Simulation summary

BaRh<sub>2</sub>Zn (R3m), neutral Zn vacancy, 32-atom host supercell, chemical potentials taken from the elemental phases
functional: GGA-PBEsol
formation energy: 1.88 eV

C<sub>2</sub>K<sub>2</sub>MgO<sub>6</sub> (R-3m)
functional: PBEsol0
calculated widest gap near the Fermi level: 6.895 eV
calculated gap between filled and empty levels: 6.895 eV